Simulation summary

Compound	Space group	Method	Remark	ΔH_mix relative to Na2HgBr4 (Cmmm) and Na2HgCl4 (Cmmm) [meV per atom]
Na2HgBrCl3	Amm2, no. 38	hybrid DFT (HSE06)	doubtful: it includes the strain energy of another functional's geometry	-6.662